Computed values

BiAlSb2Te6 (space group R3m), +2.4% biaxial strain in the (0001) plane
functional: r2SCAN+D3(BJ)
energy relative to the unstrained cell: 8.302 meV/atom
mean in-plane stress, positive in tension: 1.712 GPa

wurtzite AlN (space group P63mc), -4.5% biaxial strain in the (11-20) plane, other dimensions held
functional: rSCAN
energy relative to the unstrained cell: 71.02 meV/atom
mean in-plane stress, positive in tension: -26.15 GPa

stibiocolumbite (SbNbO₄), +0.5% biaxial strain parallel to (001)
functional: MACE-MPA-0 (machine-learned potential)
energy relative to the unstrained cell: 0.285 meV/atom
mean in-plane stress, positive in tension: 0.647 GPa

C54 TiSi2 (space group Fddd), +3% biaxial strain in the (010) plane
functional: SevenNet-l3i5 (machine-learned potential)
energy relative to the unstrained cell: 23.30 meV/atom
mean in-plane stress, positive in tension: 8.128 GPa

orthorhombic perovskite TiBaO₃, -2.4% uniaxial deformation along [100]
functional: PBE
energy relative to the unstrained cell: 3.938 meV/atom
uniaxial stress, positive in tension: -3.824 GPa

TaSn3Se8, sheet, +3% biaxial strain in its plane
functional: PET-OMat-S (machine-learned potential)
energy relative to the unstrained cell: 15.49 meV/atom
mean in-plane stress, positive in tension: 1.787 N/m

monoclinic VW₃Ta₂C₆ (space group Cm), under biaxial strain of -3% in the (010) plane, other dimensions fixed
functional: PET-MAD-S 1.6 (machine-learned potential)
energy relative to the unstrained cell: 39.73 meV/atom
mean in-plane stress, positive in tension: -21.00 GPa

Ga3AlAs4 (space group I-42m), +3% uniaxial strain along [100]
functional: GFN1-xTB (tight binding)
energy relative to the unstrained cell: 3.602 meV/atom
uniaxial stress, positive in tension: 1.685 GPa

trigonal MgI₂O₆ (space group P3), +1.6% biaxial strain parallel to (0001)
functional: PBE+D3(BJ)
energy relative to the unstrained cell: 2.352 meV/atom
mean in-plane stress, positive in tension: 1.798 GPa

rhombohedral NiCoSi₄ (space group R3̄m), +4.5% axial strain along [0001] at fixed cross-section
functional: PBE
remark: doubtful
energy relative to the unstrained cell: 21.56 meV/atom

CdTe, +1.6% axial strain along [001] at fixed cross-section
functional: MACE-MPA-0 (machine-learned potential)
energy relative to the unstrained cell: 1.229 meV/atom
uniaxial stress, positive in tension: 0.673 GPa

orthorhombic NbTaO₅ (space group Pmm2), +1% biaxial strain parallel to (100)
functional: PBE
energy relative to the unstrained cell: 2.190 meV/atom
mean in-plane stress, positive in tension: 2.649 GPa

MgCdCo4O8 (space group F-43m), -1.5% biaxial strain in the (110) plane
functional: CHGNet 0.3.0 (machine-learned potential)
energy relative to the unstrained cell: 1.814 meV/atom
mean in-plane stress, positive in tension: -1.820 GPa

orthorhombic NbTa₃Se₁₆I₂ (space group F222), -1% uniaxial deformation along [001]
functional: PET-OMat-S+D3(BJ) (machine-learned potential)
energy relative to the unstrained cell: 0.530 meV/atom
uniaxial stress, positive in tension: -0.664 GPa

CuLiBr₂, nanosheet, in-plane uniaxial ε = +1%, ⊥ shortest lattice translation, other dimensions kept constant
functional: PBE
energy relative to the unstrained cell: 0.171 meV/atom
uniaxial stress, positive in tension: 0.155 N/m

orthorhombic PtSr₂O₂S₂ (space group Imm2), -1% uniaxial deformation along [001]
functional: MACE-MPA-0 (machine-learned potential)
energy relative to the unstrained cell: 0.700 meV/atom
uniaxial stress, positive in tension: -1.162 GPa

orthorhombic NiFeB₂ (space group Amm2), -0.5% biaxial strain parallel to (001)
functional: MACE-MPA-0 (machine-learned potential)
energy relative to the unstrained cell: 0.471 meV/atom
mean in-plane stress, positive in tension: -1.961 GPa

tetragonal CdLiPO₄ (space group I4̄), +0.8% biaxial strain parallel to (110)
functional: PBE
energy relative to the unstrained cell: 0.310 meV/atom
mean in-plane stress, positive in tension: 0.651 GPa

PbFCl-type ZrOS, -3% axial strain along [110] at fixed cross-section
functional: PBE
energy relative to the unstrained cell: 12.69 meV/atom
uniaxial stress, positive in tension: -10.21 GPa

trigonal Al₂GaSb₃ (space group P3m1), +2.4% biaxial strain parallel to (101̄0)
functional: PBE+SOC
energy relative to the unstrained cell: 10.08 meV/atom
mean in-plane stress, positive in tension: 2.139 GPa

AlSb, +0.8% uniaxial deformation along [110]
functional: PET-MAD-S 1.6 (machine-learned potential)
energy relative to the unstrained cell: 0.430 meV/atom
uniaxial stress, positive in tension: 0.574 GPa

SnHfS₂Se₂, nanosheet, uniaxial strain εxx = +1.5%, x ∥ shortest lattice vector
functional: r²SCAN
energy relative to the unstrained cell: 2.054 meV/atom
uniaxial stress, positive in tension: 1.059 N/m

monoclinic CrPtO₂ (space group C2/m), +3.6% axial strain along [001] at fixed cross-section
functional: MACE-MPA-0 (machine-learned potential)
remark: doubtful
energy relative to the unstrained cell: 23.43 meV/atom
uniaxial stress, positive in tension: 17.19 GPa

monoclinic Ga₄ScYN₆ (space group Cm), under biaxial strain of +2.4% in the (001) plane, other dimensions fixed
functional: MACE-MPA-0 (machine-learned potential)
energy relative to the unstrained cell: 13.55 meV/atom
mean in-plane stress, positive in tension: 6.571 GPa

triclinic NbTaAl₂N₄O₂ (space group P1), under biaxial strain of +2% in the (001) plane, other dimensions fixed
functional: PBE
energy relative to the unstrained cell: 9.701 meV/atom
mean in-plane stress, positive in tension: 4.861 GPa

rhombohedral CdSnTe₂ (space group R3m), [11̄00], [112̄0] shear strain component = +4.5%
functional: PET-OMat-S+D3(BJ) (machine-learned potential)
energy relative to the unstrained cell: 2.050 meV/atom
shear stress: 0.421 GPa

Si3Ge2Sn (space group P3m1), +1% biaxial strain in the (0001) plane
functional: WC
energy relative to the unstrained cell: 2.345 meV/atom
mean in-plane stress, positive in tension: 1.603 GPa

vacancy-ordered double perovskite Cs₂TeCl₆, -1% uniaxial deformation along [110]
functional: PBEsol
energy relative to the unstrained cell: 0.166 meV/atom
uniaxial stress, positive in tension: -0.173 GPa

rutile-type VF₂, -1% biaxial strain parallel to (001)
functional: MACE-MPA-0 (machine-learned potential)
energy relative to the unstrained cell: 0.879 meV/atom
mean in-plane stress, positive in tension: -1.115 GPa

orthorhombic GaNaK₂As₂ (space group Ibam), -1% biaxial strain parallel to (001)
functional: PET-OMat-S (machine-learned potential)
energy relative to the unstrained cell: 0.726 meV/atom
mean in-plane stress, positive in tension: -0.429 GPa

trigonal MoNbSe₃S (space group P3m1), -1.5% biaxial strain parallel to (0001)
functional: PBEsol
remark: doubtful: it includes the strain energy of another functional's geometry
energy relative to the unstrained cell: 4.747 meV/atom

hexagonal SnGe (space group P6₃mc), +0.8% uniaxial deformation along [112̄0]
functional: PET-OMat-S (machine-learned potential)
energy relative to the unstrained cell: 0.309 meV/atom
uniaxial stress, positive in tension: 0.469 GPa